Formula, Symmetry, System, Theory, Remark, Interaction energy of the pair (negative for attraction) [eV]
Sc6Ga2CN7, "Cm, No. 8", far configuration, DFT-r2SCAN, doubtful, 0.525
Si7Sb, "R-3m, No. 166", far configuration, DFT-PBEsol, -, 0.101
Si6CN7, P-3, far pair, SevenNet-l3i5 (machine-learned potential), -, -0.131
As15Te, "C2/m, No. 12", pair in the close arrangement, DFT-PBEsol, doubtful, -0.069
Si6ON7, "Pm, No. 6", far configuration, DFT-PBEsol, -, -1.260
Hf9Si9C16P2, Cm, close pair, SevenNet-l3i5 (machine-learned potential), -, 2.877
Sn2Pt2S2SbSe5, Cm, far pair, optB86b-vdW, doubtful: it includes the strain energy of another functional's geometry, 0.650
Be8SbTe7, "Fmm2, No. 42", pair in the close arrangement, SCAN, doubtful: it includes the strain energy of another functional's geometry, -0.165